aqueous N2H6²⁺, singlet, protonated at amine N ×2; ligand, in any protonation state: hydrazine; B3LYP-D4/C-PCM with no outer waters; r(N–H) for the most positive H 1.038 Å; ZPVE 213.9 kJ mol⁻¹
Si₂N₂O glass, one triplet O2 molecule, bottleneck of one cell, d(center–nearest atom) = 1.54 Å in the unperturbed host, guest–host d_min = 2.22 Å for O···N; r²SCAN on r²SCAN+rVV10 geometries (remark: not checked against measurements; a learned potential made the glass; the search can miss sites where the gas takes an electron or reacts; for the intact gas, which may also react with the glass; the gas reacts beyond the saddle); permeation barrier (highest point on the lowest-barrier path through the glass, relative to the free gas) 3.72 eV; diffusion barrier (highest point on the lowest-barrier path through the glass, relative to the lowest-energy site) 3.09 eV
Mo1 P1 in P6̄m2, No. 187, self-supporting film (orientation (101̄0), thickness 3.08 nm), asymmetric slab of 22 atomic layers, P-terminated top surface, T = 300 K, transport along [0001]; r²SCAN (remark: not checked against measurements); Sharvin conductance per unit width 22.5 G₀/nm; ballistic conductance per unit area 0.566 ×10¹⁵ S/m²; ballistic conductance per area normalized to the bulk value 0.771; bulk-normalized conductivity (CRTA, same τ as bulk) 0.584
gas-phase reaction Al(CH3CH(CH2)CH3)3 → Al(CH3CH(CH2)CH3) + CH3CH(CH3)CH2CH2CH(CH3)CH3; ωB97M-V//PBE0-D3(BJ) (remark: not checked against measurements); ΔH_rxn at 298 K 138.1 kJ mol⁻¹
Si, substitutional Tl (Tl_Si), charge 0, spin 1/2, about C3v symmetry, nucleus: Si with 4 Si at 2.35 to 2.36 Å, 5.82 Å from the atom with the most spin, mean of 3 alike; HSE (remark: probably depends on the cell's size); Voronoi atomic spin population ρ 0.012 electrons; integrated p spin density inside the atomic PAW sphere 0.005 electrons; atomic d spin population ρd (PAW sphere) 0.001 electrons
otherwise hydrogen-covered silicon (001)-(2×1) surface with SB steps in the nonrebonded configuration, reaction CH3* + H* → CH4(g) (recombinative desorption) at two neighbouring atoms of a step's edge (Ge-CH3 and Ge-H), lateral cell area of 4.73 nm²; HSE06-D3(BJ)//r²SCAN+rVV10 (remark: r2SCAN+rVV10 missed its lab check on barriers; a spin crossing wasn't calculated; a state with two lone dangling bonds may have a lower, spin-polarized form; its electronic state is in doubt); backward barrier from the adsorbed products 1.41 eV
monoclinic ZrO₂, Al–H complex (Al_Zr–Hᵢ), lowest-energy configuration for each charge state; r²SCAN (remark: not checked against measurements); lowest eigenvalue of the elastic dipole tensor in charge state -2, with the Fermi level at the VBM (positive for lattice expansion) -12.3 eV; middle of the three eigenvalues of the elastic dipole P, charge state q = -2, Fermi level pinned at the VBM, P > 0 for expansion -0.1 eV; P_max(q = -2, EF = E_VBM), largest eigenvalue of the elastic dipole tensor (positive = expansion) 5.6 eV
Ir(111) slab with a p(2×2) array of O adatoms in threefold fcc positions (¼ monolayer), C atom (in CH3; bonded to 3 H, and to O of the surface) of reacted AlHMe2 (split into CH3Al (on Ir and O), H (on Ir) and CH3 (on O)), surface coverage 0.98 nm⁻²; r²SCAN ΔSCF on r²SCAN+rVV10 geometries (remark: its lab check passed, but had no case like this; other products may be lower); C 1s core-electron binding energy (CEBE) from EF on a scale anchored to one measured line 285.55 eV
CH₂* on Si-terminated CoSi₂(111) precovered with 16.1 Si*/nm², lateral cell area: 1.12 nm²; optB88-vdW//rev-vdW-DF2 (remark: the same calculation in rev-vdW-DF2 missed its lab check on clean surfaces); ΔEf [CH₄(g)/H₂(g) reference] 1.40 eV; adsorption energy relative to that on the clean surface (positive = destabilized) 0.59 eV
acid dissociation equilibrium H₂SO₃ ⇌ H⁺ + HSO₃⁻ in aqueous solution, ligand, in any protonation state: sulfite; r²SCAN-D4/SMD//B3LYP-D4 with 12 explicit outer waters (remark: the method's mean absolute error on like measurements is 2.0 log units); dissociation constant (pKa, 25 °C) -1.0
hydroxylated α-Al2O3(0001), with 15.3 bridging OH per nm², intact adsorbed AlMeCl2, coverage 0.73 per nm²; r²SCAN on r²SCAN+rVV10 geometries; adsorption-induced vacuum level shift ΔE_vac (relative to the surface without adsorbate) 1.08 eV
aqueous reaction H2SO4 + Zn(OH)(OZn(OH)(H2O)2)(H2O)2 → Zn(OH)(OS(O)2(OH))(H2O)2 + Zn(OH)2(H2O)2, 1 molar in pure water, molecules treated as undissociated, explicit solvent omitted; ωB97M-V/SMD//B3LYP-D4 (remark: checked against only a few measurements); ΔG_rxn at 25 °C -82.1 kJ mol⁻¹; ΔE_rxn (electronic) -77.8 kJ mol⁻¹
AuAl in P21/m, interstitial Al, cell with β = 92°; r²SCAN + dilute-defect thermodynamics (remark: not checked against measurements); low-temperature effective formation energy at exact stoichiometry 2.00 eV
O interstitial in amorphous In-Zn-O (In:Zn = 2:1), at a site where it rests at charge 0 as a peroxide ion, with O bonded to In at 2.18 Å, In at 2.28 Å, In at 2.38 Å, In at 2.59 Å, and O bonded to In at 2.23 Å, In at 2.33 Å, In at 2.49 Å; HSE06 (relaxed in HSE06) (remark: a learned potential made the glass; not checked against measurements, and a related check on crystals missed; one site in one model; a lower form of another sort isn't counted); U_eff -0.81 eV
(101) face of alpha-cristobalite SiO₂ with 2.4 O-bound trimethylsilyl groups and 2.4 OH groups per square nanometre, N atom (in N2O; bonded to N and O) of reacted N2O (turned into CH3N2O (with CH3 from the slab, on Si)), surface coverage 0.61 nm⁻²; HSE06 ΔSCF on r²SCAN+rVV10 geometries (remark: not checked against measurements; one of several forms of this termination; other products may be lower); core-level N 1s binding-energy shift (relative to N bonded to N and O in gaseous N2O) -5.84 eV
Σ3 (22-1)/(001)[1-10] asymmetric tilt grain boundary in L12 Al3Sc; LAK + Landauer transport (remark: the same calculation in r2SCAN missed its lab check on pure metals' clean boundaries); RA 1.43 fΩ m²; mean reflection coefficient for electrons arriving from the (221̄) grain 43.7 %; mean reflection coefficient for electrons arriving from the (001) grain 45.8 %; areal Landauer conductance 0.3141 ×10¹⁵ S/m²